DFT results

## bare W(110) versus amorphous Si3N4 with 4.3 F and 4.3 NH per nm², initial uptake of tetrakis(dimethylamido)hafnium after the inhibitor aniline (100 Pa; a full layer wherever it stays), p_precursor = 10 Pa
transition-state theory on optB88-vdW//r2SCAN+rVV10 (no better than guessing on published processes) results
remark: r2SCAN+rVV10 missed its lab check on sticking probabilities; first steps on ideal surfaces, not a film's selectivity; one patch of a glass that a learned potential made; the limits are for a further step that takes 1 s or no time; the slab has a lower form; this approach missed its lab check on selectivity; uptake on W(110) is rough
lower limit of log10 of the uptake rate on W(110) over that on fluorinated Si3N4 (250 °C): -5.3
lower limit of log10 of the uptake rate on W(110) over that on fluorinated Si3N4 (350 °C): -5.1
upper limit of log10 of the uptake rate on W(110) over that on fluorinated Si3N4 (250 °C): -3.5
upper limit of log10 of the uptake rate on W(110) over that on fluorinated Si3N4 (350 °C): -3.0